Calculated properties

1. pristine CoSi2(111) terminated by a complete Si–Co–Si triple layer, O atom (bonded to C; one of 7 alike) of intact adsorbed Co2(CO)8, at a coverage of 0.91/nm²: r2SCAN+rVV10 (remark: at best metastable, as a reacted form is lower) interatomic distance between bonded O and C atoms 1.14 Å, vertical position with respect to the top non-H surface atom prior to adsorption 5.7 Å
2. AlN(0001) with 3/4 ML of F (1 ML = one per top-layer Al atom), O atom (bonded to C, and to Al of the surface) of intact adsorbed acetylacetone (enol), at a coverage of 1.00/nm²: r2SCAN+rVV10 (remark: the slab has an unscreened polarization field; a bond of the surface opens) interatomic distance between bonded O and C atoms 1.27 Å, length of the O-Al bond to the substrate 1.77 Å, vertical position with respect to the top non-H surface atom prior to adsorption -0.1 Å
3. α-cristobalite SiO2(101) with 4.9 single silanols per nm², O atom (in C6H15O6Si; bonded to C and Si; accepting an H bond from O; one of 3 alike) of the adsorbed product of the step O-Si(OEt)3* + O3 → O-Si(OEt)2(OCHMe-OOOH)* (earlier: Si(OEt)4 binds at O-H and loses OEt as EtOH), coverage 0.61 per nm²: r2SCAN+rVV10 (remark: the product may have lower forms) interatomic distance between bonded O and C atoms 1.45 Å, interatomic distance between bonded O and Si atoms 1.62 Å, accepted H-bond length (H···acceptor, O donor) 1.82 Å, vertical position with respect to the top non-H surface atom prior to adsorption 1.4 Å
4. a-Si3N4 with 4.3 F/nm² and 4.3 NH/nm², O atom (in C2H3O2; bonded to C; accepting an H bond from N) of reacted acetic acid (split into C2H3O2 (on Si) and H (on N)), at a coverage of 0.86/nm²: r2SCAN+rVV10 (remark: one small patch, and a learned potential made the glass; the surface is metastable, as it has a lower form; other products may be lower) interatomic distance between bonded O and C atoms 1.23 Å, accepted H-bond length (H···acceptor, N donor) 1.68 Å, vertical position with respect to the top non-H surface atom prior to adsorption 0.9 Å
5. uncovered (111) face of copper, O atom (bonded to C and Sn, and to 2 Cu of the surface) of intact adsorbed Sn(OMe)4, at a coverage of 1.14/nm²: r2SCAN+rVV10 (remark: partly dissociated, with a bond stretched by over 18%) interatomic distance between bonded O and C atoms 1.43 Å, interatomic distance between bonded O and Sn atoms 2.33 Å, minimum O–Cu bond distance to the substrate 2.08 Å, distance from O to the farthest surface Cu atom bonded to it 2.16 Å, vertical position with respect to the top non-H surface atom prior to adsorption 1.8 Å
6. hydroxylated wurtzite ZnO(10-10), with 3.0 terminal OH, 3.0 bridging OH and 3.0 H2O per nm², O atom (in C2H3O2; bonded to C; accepting 2 H bonds from O) of reacted acetic acid (split into C2H3O2 (on Zn) and H (on O)), coverage 0.75 per nm²: r2SCAN+rVV10 (remark: other products may be lower) interatomic distance between bonded O and C atoms 1.26 Å, shortest H-bond length H···A (accepted from O) 1.61 Å, vertical position with respect to the top non-H surface atom prior to adsorption 0.8 Å
7. bare Al(111), O atom (in C5H7CuO2; bonded to C, and to Al of the surface) of the adsorbed product of the step Cu(acac)2 → Cu(acac)* + acac*, coverage 0.91 per nm²: r2SCAN+rVV10 (remark: the product may have lower forms) interatomic distance between bonded O and C atoms 1.29 Å, length of the O-Al bond to the substrate 1.86 Å, vertical position with respect to the top non-H surface atom prior to adsorption 2.2 Å
8. SnO2(110) (rutile), hydroxylated, with 4.7 terminal OH/nm² and 4.7 bridging OH/nm², O atom (in C2H5O; bonded to C, and to Sn of the surface; accepting 2 H bonds from O) of the adsorbed product of the step OH* + EtOH → OEt* + H2O, at a coverage of 0.78/nm²: r2SCAN+rVV10 (remark: the product may have lower forms) interatomic distance between bonded O and C atoms 1.44 Å, length of the O-Sn bond to the substrate 2.02 Å, shortest H-bond length H···A (accepted from O) 1.74 Å, vertical position with respect to the top non-H surface atom prior to adsorption 0.0 Å
9. bare α-Al2O3 (0001) substrate, O atom (bonded to C and Ti) of intact adsorbed Ti(OMe)4, at a coverage of 0.73/nm²: r2SCAN+rVV10 interatomic distance between bonded O and C atoms 1.40 Å, interatomic distance between bonded O and Ti atoms 1.84 Å, vertical position with respect to the top non-H surface atom prior to adsorption 3.4 Å